Computed values

| Compound | Case | Functional | Remark | Average In-O bond distance [Å] | Average In-C bond distance [Å] | Shortest non-bonded C...H distance between molecules [Å] | Closest approach of hydrogen atoms in different molecules [Å] | Closest approach of carbon atoms in different molecules [Å] | Shortest non-bonded In...C distance between molecules [Å] |
|---|---|---|---|---|---|---|---|---|---|
| solid In2(C12H27O4Si)2(Me)4 (C12H27O4Si has SMILES CC(C)(C)O[Si]([O-])(OC(C)(C)C)OC(C)(C)C) | molecular crystal, space group Pnn2, 2 formula units per primitive cell, hypothetical packing copied from the Al analogue | rev-vdW-DF2 | the real compound may be bridged, and far less volatile | 2.231 | 2.163 | 2.74 | 2.24 | 3.72 | 4.36 |